## the aqueous cleavage of the Ga-O bond of Ga(OH)2(H2O)-OSn(OH)3 (a cluster model of an oxide of In, Ga, Zn or Sn, such as IGZO or ITO) by water, 3 further explicit waters, in pure water, hydrolysis
PBE0-D3(BJ)/SMD//B3LYP-D4 results
remark: this method missed its lab check; the metal has fewer neighbors than in many solids, so may react far more easily than its film; the metal may hold too few waters; ωB97M-V's barriers on metals are below measured ones; forms with a further bridge, which can be much lower, were left out
Gibbs energy of activation at 25 °C taken as the largest increase from the reactants or any preceding minimum: 29.9 kJ mol⁻¹
decadic logarithm of the Eyring–Polanyi rate per bond in s⁻¹ at 25 °C in neat water: 7.6